Simulation summary

r2SCAN meta-GGA predicts that LiCaTiTaO6 (space group P2_1) has a magnetization M of 0.0 μB per atom.
HSE06 hybrid DFT gives SrPbTi2O6 (space group I4mm) a calculated band gap Eg of 3.2 eV. When Pb0.5Sr0.5TiO3 (alloy) is measured, the optical gap is 3.55 eV (film).